DFT results

| Formula | Symmetry | Case | Method | Result | experiment |
|---|---|---|---|---|---|
| Ga3YN4 | No. 221 | using the YSc3N4 cell parameters | LDA | Hill shear modulus 82.69 GPa; Young's modulus (Voigt–Reuss–Hill average) 205.3 GPa; elastic constant C11 188.8 GPa; elastic constant C12 104.3 GPa; elastic constant C44 129.3 GPa | - |
| HgZnS2 | P3m1 | - | Stillinger-Weber (force field) | Hill shear modulus 27.99 GPa; Young's modulus (Voigt–Reuss–Hill average) 75.69 GPa; elastic constant C11 129.2 GPa; elastic constant C12 66.70 GPa; elastic constant C13 62.15 GPa; elastic constant C33 127.1 GPa | - |
| AlCuCoTi | No. 99 | - | PET-OMat-S (machine-learned potential) | Hill shear modulus 57.90 GPa; Young's modulus (Voigt–Reuss–Hill average) 152.3 GPa; elastic constant C11 181.0 GPa; elastic constant C12 103.7 GPa; elastic constant C13 120.6 GPa; elastic constant C33 185.3 GPa | - |
| zinc-blende cadmium selenide | - | - | optB88-vdW | Hill shear modulus 13.95 GPa; Young's modulus (Voigt–Reuss–Hill average) 38.29 GPa; elastic constant C11 60.28 GPa; elastic constant C12 45.22 GPa; elastic constant C44 21.04 GPa | CdSe (F-43m): Young's modulus = 53 GPa (film, on GaSb (211)B substrate, nanoindentation); CdSe (P63mc): shear modulus = 15.3 GPa |